## francium iron fluoride FrFeF4 (P4/mmm, #123)
r2SCAN+U results
formation energy: -2.81 eV/atom

## rubidium sodium gold sulfide RbNa2AuS2 (Pnnm, #58)
hybrid DFT (HSE06) results
formation energy: -1.02 eV/atom